{"compound": "CsCo2Se2", "space_group": "#139", "system": "Br_{Se}, on 1 of 10 sublattice sites", "method": "DFT (r2SCAN)", "density of states within about 0.4 eV of the Fermi level [states/eV per atom]": 0.235, "spin polarisation near the Fermi level [%]": -85.76, "net spin moment of the cell [μB]": 24, "largest spin moment on one atom [μB]": 2.214}
{"compound": "Mn3Fe3Co", "space_group": "#160", "method": "optPBE-vdW", "remark": "not the ground state; doubtful: it includes the strain energy of another functional's geometry", "formation energy [eV per atom]": 0.09}
{"compound": "BaMg2Si2", "space_group": "#139", "system": "Li_{Mg}, on 1 of 10 sublattice sites", "method": "r²SCAN+SOC", "substitution energy [eV]": -0.08}
{"compound": "MgAg2In", "space_group": "#225", "system": "(110) surface, 4.7 Å thick layer", "method": "DFT (PBEsol)", "remark": "doubtful", "density of states within about 0.2 eV of the Fermi level [states/eV per atom]": 0.350}
{"compound": "half-Heusler ThRhSb", "system": "(110) surface, 9.4 Å thick layer", "method": "hybrid DFT (HSE06)", "computed smallest direct gap [eV]": 0.791}
{"compound": "HfZrMoSi2", "space_group": "#65", "method": "PET-MAD-S 1.6 (machine-learned potential)", "shear modulus (Hill average) [GPa]": 118.3, "Young's modulus (Hill average) [GPa]": 284.7, "highest zone-centre vibration of the computed cell [cm⁻¹]": 444.0, "energy of mixing from Hf2MoSi2 and Zr2MoSi2 in the P4/mbm structure [meV/atom]": -1.647, "Poisson's ratio (Hill average)": 0.203, "longitudinal speed of sound in a polycrystal [km/s]": 6.168}
{"compound": "Sr2ZnAl3", "space_group": "Cm", "system": "Ba substituting for Sr (site 2 of 2), 1 in 8", "method": "DFT (r2SCAN)", "substitution energy [eV]": 0.19}
{"compound": "CsAgCl2", "space_group": "P4/nmm", "system": "(001) surface, 9.7 Å film", "method": "hybrid DFT (HSE06)", "computed smallest direct gap [eV]": 4.094}
{"compound": "Ca2Au2Al", "space_group": "#15", "method": "DFT (PBEsol)", "formation energy [eV per atom]": -0.69}
{"compound": "L12 Ni3Fe", "space_group": "Pm-3m", "system": "(311) surface, 5.3 Å film", "method": "DFT-LDA", "remark": "doubtful: it includes the strain energy of another functional's geometry", "surface energy [J/m²]": 3.45}
{"compound": "ScInS3", "space_group": "#11", "system": "two-dimensional (2D) nanosheet, 2 layers thick", "method": "r²SCAN+rVV10", "hole mass (harmonic mean over directions) [m_e]": 1.525}
{"compound": "Ag7Al", "space_group": "I4/mmm", "system": "(100) surface, 6.1 Å film", "method": "HSEsol", "remark": "doubtful: it includes the strain energy of another functional's geometry", "surface energy [J/m²]": 1.11}
{"compound": "In4N3As", "space_group": "#156", "system": "(11-20) surface, 9.2 Å thick layer", "method": "DFT (r2SCAN)", "mean distance to the nearest neighbour [Å]": 2.184, "distance between the film's outermost nuclei [Å]": 9.068, "shortest distance between two atoms [Å]": 2.048}
{"compound": "Sr2CaCu2", "space_group": "#127", "system": "neutral Vac_{Ca}, calculated in a cell of 30 atoms", "method": "hybrid DFT (HSE06)", "density of states within about 0.4 eV of the Fermi level [states/eV per atom]": 0.541}
{"compound": "Cs4HgP2", "space_group": "#166", "system": "neutral P_{Hg}, calculated in a cell of 28 atoms", "method": "r²SCAN+rVV10", "net spin moment of the cell [μB]": 1, "largest spin moment on one atom [μB]": 0.178}
{"compound": "Ta3V3Rh2", "space_group": "#155", "method": "DFT (PBEsol)", "lowest optical phonon at the zone centre (negative if imaginary) [cm⁻¹]": 101.6}
{"compound": "AlP3", "space_group": "#166", "system": "(10-11) surface, 10.2 Å thick layer", "method": "DFT (r2SCAN)", "mean distance to the nearest neighbour [Å]": 2.263, "distance between the film's outermost nuclei [Å]": 7.521, "shortest distance between two atoms [Å]": 2.190}
{"compound": "AlB2-type VB2", "system": "S_{B}, on 1 of 16 sublattice sites", "method": "hybrid DFT (HSE06)", "substitution energy [eV]": 6.38}
{"compound": "CaSiN2", "space_group": "#122", "system": "(110) surface, 9.2 Å thick layer", "method": "DFT-LDA", "ionization energy [eV]": 4.42}
{"compound": "pyrite-type GeN2", "system": "Li_{Ge}, on 1 of 8 sublattice sites", "method": "DFT (r2SCAN)", "substitution energy [eV]": 2.01}
{"compound": "Ti4MnSe8", "space_group": "#166", "system": "Sb_{Se} (3-fold site), on 1 of 16 sublattice sites", "method": "v2-sregTM", "density of states within about 0.4 eV of the Fermi level [states/eV per atom]": 0.526, "spin polarisation near the Fermi level [%]": -4.21, "net spin moment of the cell [μB]": 8.654, "largest spin moment on one atom [μB]": 4.095}
{"compound": "Pb5CdSe3Te3", "space_group": "#25", "system": "neutral Te_{Pb} (site 1 of 5), calculated in a cell of 24 atoms", "method": "mTASK", "largest spin moment on one atom [μB]": 0.001}
{"compound": "CaSe2O5", "space_group": "#15", "system": "(001) surface, 13.4 Å thick layer", "method": "hybrid DFT (HSE06)", "surface energy [J/m²]": 0.19}
{"compound": "LiScI4", "space_group": "#12", "system": "two-dimensional (2D) nanosheet, 4 layers thick", "method": "MS2", "electron affinity [eV]": 4.42}